Within HSE, the (001) surface plane of gadolinium scandium oxide (GdScO3) (P2_1/m, No. 11) (12.0 Å slab) is found to have a magnetic moment per atom of 1.4 μB/atom.
A neutral Te interstitial in NaZr2AsTe2 (R-3m) (24-atom cell) was studied in r2SCAN+SOC, where its N(E) within ~0.4 eV of E_F equals 0.274 states/eV per atom.
FeCoNi2B2 (Cm) was studied in r²SCAN, where its N(E) within ~0.4 eV of E_F equals 0.671 states/eV per atom, its spin polarization near the Fermi level equals -60.30 % and its maximum local spin moment equals 2.570 μ_B.
Within optB86b-vdW, a sheet of WMo4S4Se6 (remark: doubtful) is found to have an electron affinity (EA) of 4.1 eV.